DFT results

At the a symmetry test for piezoelectricity level, Al₄LiNa₁₁F₂₄ (R-3) shows a largest coupling of a longitudinal thickness vibration of 0.0 %, a largest longitudinal piezoelectric strain coefficient of 0.0 pC/N, a size of the longitudinal piezoelectric coefficient d along c of 0.0 pC/N, a largest longitudinal piezoelectric stress coefficient of 0.00 C/m², a largest transverse coefficient e31,f of a clamped film of 0.00 C/m² and a largest longitudinal piezoelectric voltage coefficient of 0.0 mV m/N.
At the r2SCAN level, GaMgBaNaS₄ (I-4) shows a largest coupling of a longitudinal thickness vibration of 3.7 %, a largest longitudinal piezoelectric strain coefficient of 13.2 pC/N, a largest longitudinal piezoelectric stress coefficient of 0.47 C/m², a largest transverse coefficient e31,f of a clamped film of 0.99 C/m², a largest longitudinal piezoelectric voltage coefficient of 133.0 mV m/N and a largest harvesting figure e31,f²/ε of 9.6 GPa.